BaPt4Cd in F-43m, No. 216 (fixed BaPt4In cell) was studied in LDA (VWN), where its DOS near E_F (about ±0.2 eV) equals 0.763 states/eV per atom.

HfZrTi2As2 in I4mm, No. 107 was studied in DFT-r2SCAN, where its DOS near E_F (about ±0.2 eV) equals 0.474 states/eV per atom.

NbPd in P4/nmm, No. 129 was studied in DFT-HSE06, where its DOS near E_F (about ±0.2 eV) equals 0.588 states/eV per atom and its mean magnitude of the group velocity on the Fermi surface equals 4.408 10⁵ m/s.

Lu2InGe in Amm2, No. 38 was studied in HSE03+SOC, where its DOS near E_F (about ±0.2 eV) equals 0.489 states/eV per atom and its mean magnitude of the group velocity on the Fermi surface equals 4.853 10⁵ m/s.

MgPd5 in Cmmm, No. 65 (under 1.5 GPa pressure) was studied in DFT-PBEsol, where its DOS near E_F (about ±0.2 eV) equals 1.025 states/eV per atom.

Pt2Ge in I4/mmm was studied in BEEF-vdW, where its DOS near E_F (about ±0.2 eV) equals 0.276 states/eV per atom and its mean magnitude of the group velocity on the Fermi surface equals 10.03 10⁵ m/s.

Within vdW-DF-C09, FeRhCu4 in Amm2, No. 38 is found to have a DOS near E_F (about ±0.2 eV) of 0.631 states/eV per atom, an electron spin polarization in an energy window around E_F of -44.59 % and a largest on-site spin moment of 2.807 μB.

Within DFT-PBEsol, CuCo3Pt2 in P2/m, No. 10 is found to have a DOS near E_F (about ±0.2 eV) of 1.168 states/eV per atom, an electron spin polarization in an energy window around E_F of -65.83 %, a VRH shear modulus G of 108.1 GPa, an E_VRH of 280.2 GPa, a largest on-site spin moment of 1.786 μB and a ν_VRH of 0.297.

CaNiCu2 in R3m, No. 160 was studied in DFT-r2SCAN, where its DOS near E_F (about ±0.2 eV) equals 0.435 states/eV per atom and its mean magnitude of the group velocity on the Fermi surface equals 5.798 10⁵ m/s.

Within DFT-PBEsol, Mg4AlSn in P4/mmm, No. 123 is found to have a DOS near E_F (about ±0.2 eV) of 0.339 states/eV per atom, a VRH shear modulus G of 23.57 GPa, an E_VRH of 59.63 GPa, an elastic stiffness constant C11 of 72.72 GPa, an elastic stiffness constant C12 of 22.48 GPa and an elastic stiffness constant C13 of 30.55 GPa.

V2Ru in P-3m1, No. 164 (fixed Ta2Ru cell) was studied in WC, where its DOS near E_F (about ±0.2 eV) equals 0.825 states/eV per atom.

Mg2PtAg in P4/mmm, No. 123 was studied in LDA+SOC, where its DOS near E_F (about ±0.2 eV) equals 0.353 states/eV per atom and its mean magnitude of the group velocity on the Fermi surface equals 7.624 10⁵ m/s.

ZnYAl4 in Immm, No. 71 was studied in DFT-HSE06, where its DOS near E_F (about ±0.2 eV) equals 0.272 states/eV per atom.

TiP in P-6m2, No. 187 was studied in DFT-PBEsol, where its DOS near E_F (about ±0.2 eV) equals 0.738 states/eV per atom, its mean magnitude of the group velocity on the Fermi surface equals 2.648 10⁵ m/s, its electron spin polarization in an energy window around E_F equals -8.04 % and its largest on-site spin moment equals 0.466 μB.

CaTaN2 in R-3m, No. 166 was studied in WC, where its DOS near E_F (about ±0.2 eV) equals 0.318 states/eV per atom and its mean magnitude of the group velocity on the Fermi surface equals 6.006 10⁵ m/s.

Within DFT-HSE06, Ti2SiN in R3m is found to have a DOS near E_F (about ±0.2 eV) of 0.230 states/eV per atom and a mean magnitude of the group velocity on the Fermi surface of 7.145 10⁵ m/s.

CaAg2InS4 in I-42m, No. 121 was studied in BEEF-vdW, where its DOS near E_F (about ±0.2 eV) equals 0.173 states/eV per atom.

Within AM05, Ir3Au in R-3m, No. 166 (+2% biaxial strain parallel to (0001)) is found to have a DOS near E_F (about ±0.2 eV) of 0.963 states/eV per atom and a mean magnitude of the group velocity on the Fermi surface of 5.001 10⁵ m/s.

Sc2Al3Ge in R-3m, No. 166 was studied in r2SCAN+SOC, where its DOS near E_F (about ±0.2 eV) equals 0.334 states/eV per atom.

ZrPt2S2Te4 in P3m1, No. 156 (under 1 GPa pressure) was studied in optPBE-vdW, where its DOS near E_F (about ±0.2 eV) equals 0.460 states/eV per atom.

Within DFT-r2SCAN, AlB3P2As2 in P3m1, No. 156 (-2% biaxial strain parallel to (0001)) is found to have a DOS near E_F (about ±0.2 eV) of 0.191 states/eV per atom, a strain-induced change in total energy of 9.884 meV/atom and an average in-plane stress (σ_xx + σ_yy)/2 (tensile > 0) of -5.699 GPa.

Within DFT-r2SCAN, Pt7Cu in Fm-3m, No. 225 (remark: doubtful) is found to have a DOS near E_F (about ±0.2 eV) of 1.243 states/eV per atom.

Within PBEsol+SOC, Zr2IrCo3 in R-3m, No. 166 is found to have a DOS near E_F (about ±0.2 eV) of 1.192 states/eV per atom.

Within DFT-r2SCAN, Lu4CS3 in I4/mmm, No. 139 is found to have a DOS near E_F (about ±0.2 eV) of 0.270 states/eV per atom.

Within DFT-r2SCAN, Zr2Mo in P-3m1, No. 164 (fixed Ta2Mo cell) is found to have a DOS near E_F (about ±0.2 eV) of 1.206 states/eV per atom, a Drude ħω_p (rms average over x, y and z) of 5.691 eV, a basal-plane Drude plasma energy ħω_p of 5.643 eV, a Drude plasma energy ħω_p along the c axis of 5.785 eV, a ⟨ρλ⟩ (orientational average) of 6.675 10⁻¹⁶ Ω m² and a ρλ figure of merit for basal-plane transport of 6.489 10⁻¹⁶ Ω m².

Ta2Si in I4/mcm, No. 140 (-2.4% biaxial strain parallel to (110)) was studied in DFT-PBEsol, where its DOS near E_F (about ±0.2 eV) equals 0.536 states/eV per atom, its strain-induced change in total energy equals 25.83 meV/atom and its average in-plane stress (σ_xx + σ_yy)/2 (tensile > 0) equals -11.43 GPa.

Within DFT (LDA), LuZnAl in Imma, No. 74 (remark: doubtful: the average over energy may be far from the value at the Fermi level itself, and can even change the other way) is found to have a DOS near E_F (about ±0.2 eV) of 0.650 states/eV per atom.

SrCuBiF in P4/nmm, No. 129 was studied in DFT (LDA), where its DOS near E_F (about ±0.2 eV) equals 0.200 states/eV per atom.

Within DFT-PBEsol, NbMo2 in Cmmm (on the lattice of WMo2) is found to have a DOS near E_F (about ±0.2 eV) of 0.514 states/eV per atom, a Drude ħω_p (rms average over x, y and z) of 8.183 eV and a ⟨ρλ⟩ (orientational average) of 6.754 10⁻¹⁶ Ω m².

Within DFT-HSE06, Au in Fm-3m (+1.5% uniaxial strain along [111]) is found to have a DOS near E_F (about ±0.2 eV) of 0.235 states/eV per atom, a mean magnitude of the group velocity on the Fermi surface of 16.32 10⁵ m/s and an axial stress under uniaxial loading (tensile positive) of 1.668 GPa.

Within DFT-r2SCAN, VWGe in P-62m, No. 189 is found to have a DOS near E_F (about ±0.2 eV) of 0.513 states/eV per atom.

Within rSCAN, Ir5Rh in P4/mmm is found to have a DOS near E_F (about ±0.2 eV) of 0.940 states/eV per atom.